{"formula": "α-quartz SiO2", "sg": "P3221", "case": "interstitial Au, charge +1", "xc": "DFT-r2SCAN", "O Bader charge averaged over 2 atoms located 2.1 Å from the center of the defect [e]": -1.50, "O Bader charge averaged over 4 atoms located 2.7 Å from the center of the defect [e]": -1.62, "Si Bader charge averaged over 4 atoms located 2.9 Å from the center of the defect [e]": 3.23, "O Bader charge averaged over 2 atoms located 3.2 Å from the center of the defect [e]": -1.61, "Si Bader charge averaged over 2 atoms located 3.3 Å from the center of the defect [e]": 3.23, "Bader partial charge q on one oxygen atom lying 3.5 Å from the defect center [e]": -1.61}